First-principles data

| Compound | Symmetry | System | Method | Remark | Result |
|---|---|---|---|---|---|
| one H sitting in an O vacancy of amorphous In-Ga oxide having In:Ga = 1:5 | - | q = 0, H–Ga = 1.54 and 2.02 Å, nearest O at 2.32 Å from H | r2SCAN | a learned potential made the glass | Bader charge of H -0.40 e |
| Ir | Fm-3m | H interstitial at the (111) ISF | r2SCAN | - | Bader charge of H at the lowest-energy site in the fault -0.07 e; nearest-neighbor distance of H at the most stable fault site 1.975 Å; hydrogen Bader net charge away from the fault (bulk-like site) -0.02 e; distance between H and its closest neighboring atom, far from the fault 1.968 Å; defect relaxation volume away from the fault, in the bulk-like region 2.6 Å³ |
| Mo3Al | Pm-3n | interstitial hydrogen (H_{i}), H at its preferred site, with 3 Mo and 1 Al in its coordination shell | r2SCAN | - | Bader charge on H -0.64 e; H Bader volume 4.1 Å³ |
| an O vacancy holding one H in amorphous In-Ga-Zn oxide (In:Ga:Zn = 4:2:3) | - | charge 0, with H bonded to Zn at 1.57 Å, In at 2.16 Å, and 2.81 Å from the nearest O | r2SCAN | a learned potential made the glass | Bader charge of H -0.43 e |
| Co | P63/mmc | interstitial hydrogen (H_{i}), ferromagnetic, energetically preferred site, H with 6 Co neighbors | RPBE | - | Bader charge on H -0.29 e; H Bader volume 2.8 Å³; magnetic moment on the H atom 0.02 μB; net magnetic moment change vs. the perfect lattice -0.5 μB |
| H_O defect, a single H in place of O, in a-InGaZnO4 | - | H attached to both Zn (1.64 Å) and In (1.98 Å), 2.70 Å from the closest O, charge state q = 0 | r2SCAN | a learned potential made the glass | Bader charge of H -0.49 e |
| interstitial H in amorphous In-Sn-Zn oxide (In:Sn:Zn = 3:1:2) | - | charge 0, with H bonded to Zn at 1.65 Å, and 2.36 Å from the nearest O | r2SCAN | a learned potential made the glass | Bader charge of H -0.22 e |
| one H sitting in an O vacancy of amorphous Ga-Zn oxide having Ga:Zn = 2:1 | - | q = 0, H–Ga = 1.60 and 2.00 Å, nearest O at 2.62 Å from H | r2SCAN | a learned potential made the glass | Bader charge of H -0.41 e |